Task: estimate the r2SCAN-D4//ωB97X-D3(BJ) result for gaseous Cr(C2H4)(CO)5 (name: pentacarbonyl(ethylene)chromium) (remark: not checked against measurements).
Answer: adiabatic electron affinity (AEA) with the anion as a loose complex of fragments 1.28 eV and vertical detachment energy of the anion (weakly bound fragments) 2.63 eV

Task: estimate the ωB97M-V//ωB97X-D3(BJ) result for gaseous MoCl4(OSiMe3) (name: tetrachloro(trimethylsiloxo)molybdenum) (remark: not checked against measurements).
Answer: adiabatic electron affinity 3.67 eV

Q: What does ωB97M-V//ωB97X-D3(BJ) give for gaseous NbCl5(NCMe) (name: (acetonitrile)pentachloroniobium) (remark: not checked against measurements; the ion may have a lower form)?
A: The adiabatic electron affinity (AEA) with the anion as a loose complex of fragments is 3.10 eV.

Q: What does ωB97M-V//ωB97X-D3(BJ) give for gaseous Sc(tBu)2 (name: bis(tert-butyl)scandium) (remark: not checked against measurements)?
A: The adiabatic electron affinity is 0.77 eV.

Q: What does ωB97M-V//ωB97X-D3(BJ) give for gaseous NbCl4(OMe2) (name: tetrachloro(dimethyl ether)niobium) (remark: not checked against measurements)?
A: The adiabatic electron affinity is 2.33 eV.

Q: What does ωB97M-V//ωB97X-D3(BJ) give for gaseous Ti(OMe)3(SMe2) (name: (dimethyl sulfide)trimethoxotitanium) (remark: not checked against measurements)?
A: The adiabatic electron affinity (AEA) with the anion as a loose complex of fragments is 0.05 eV.

Q: What does CCSD(T)//ωB97X-D3(BJ) give for gaseous Rh(NMe2)2 (name: bis(dimethylamido)rhodium) (remark: not checked against measurements; a ground state's spin is unsure; this method's vertical and adiabatic electronic energies are in an impossible order, so at least one is poor)?
A: The adiabatic electron affinity is 1.13 eV.

Q: What does CCSD(T)//ωB97X-D3(BJ) give for gaseous MoCl(NCMe)2 (name: bis(acetonitrile)chloromolybdenum) (remark: not checked against measurements; the ion may have a lower form)?
A: The adiabatic electron affinity is 1.60 eV.

Task: estimate the r2SCAN-D4//ωB97X-D3(BJ) result for gaseous PtI (name: platinum monoiodide) (remark: not checked against measurements; includes a large, rough spin-orbit shift; this method's vertical and adiabatic electronic energies are in an impossible order, so at least one is poor).
Answer: adiabatic electron affinity 2.34 eV

Q: What does ωB97M-V//ωB97X-D3(BJ) give for gaseous InCl(hfac) (name: chloro(hexafluoroacetylacetonato)indium) (remark: not checked against measurements)?
A: The adiabatic electron affinity is 3.53 eV.

Q: What does CCSD(T)//ωB97X-D3(BJ) give for gaseous GeCl2(CO) (name: carbonyldichlorogermanium) (remark: not checked against measurements)?
A: The adiabatic electron affinity (AEA) with the anion as a loose complex of fragments is 1.44 eV and the vertical detachment energy of the anion (weakly bound fragments) is 1.74 eV.

Q: What does CCSD(T)//ωB97X-D3(BJ) give for gaseous nacnac (name: the neutral radical of the N,N'-dimethyl-2,4-pentanediiminato ligand)?
A: The adiabatic electron affinity is 1.76 eV.